DFT results

Crystal, Symmetry, System, Functional, Remark, Result
SrLa2SnO6, R3, -, LDA, -, formation energy from the elements -3.15 eV per atom
Zn3InAlSe5S, R3, -, HSE06, doubtful: it includes the strain energy of another functional's geometry, Zn3InAlSe6–Zn3InAlS6 mixing energy (R3 endmembers as reference) 5.869 meV per atom
ZrRhBi, F-43m, -, vdW-DF3-opt1, -, V/N 21.7 Å3/atom
Ta2RuAl3, P63/mmc, -, PBEsol, -, V/N 15.1 Å3/atom
InAl3P2Sb2, Amm2, -, LDA, -, Voigt–Reuss–Hill shear modulus 33.64 GPa; Young's modulus E in the Hill approximation 86.37 GPa; highest phonon frequency at q = 0 for the cell used in the calculation 380.8 cm^-1; Voigt-Reuss-Hill Poisson ratio ν_VRH 0.284; Vickers hardness predicted by an empirical model 5.080 GPa; aggregate compressional wave velocity V_P 5.183 km s⁻¹
Cs3F2Br, P-3m1, -3% (10-10) biaxial strain, r2SCAN, -, ε(0) 7.3
Ba4CaBi2O2, P4/mmm, -, PBEsol, doubtful: the gap is so narrow that the bands may be crossed or inverted, computed bandgap energy 0.02 eV
VPt, P4/mmm, "+2% biaxial strain in the (001) plane, other dimensions held", PBEsol, -, lowest q = 0 optical phonon frequency ν_opt (minus sign if imaginary) 161.2 cm^-1
BaAl2GaSi, I4mm, -, r²SCAN+SOC, -, density of states N(E) averaged over approximately E_F ± 0.2 eV 0.422 states/eV per atom
IrNi, Pm-3m, -, LDA, -, formation energy from the elements 0.13 eV per atom
Al6P5As, P3m1, -, HSE06, -, computed minimum direct band gap 3.033 eV
Mo2SnC, P-6m2, -, SCAN, -, density of states N(E) averaged over approximately E_F ± 0.2 eV 0.695 states/eV per atom; average electron speed at the Fermi level 4.652 10⁵ m/s
BaCo2Ge2, I4/mmm, lattice fixed to that of CaCo2Ge2, PBEsol, -, ⟨d_NN⟩ 2.432 Å; Ba-site bond length averaged over the 16 nearest neighbours 3.162 Å
K4PtP2S8, P-1, -, r2SCAN, -, lowest q = 0 optical phonon frequency ν_opt (minus sign if imaginary) 40.44 cm^-1
YPt, Cmcm, -, SevenNet-l3i5 (machine-learned potential), -, V/N 22.5 Å3/atom
FeBiTe, P21/c, -, HSE06, "doubtful: the cells may differ in a second way, such as a distortion that only some of them made, so their differences needn't come from the stated change", computed bandgap energy 0.69 eV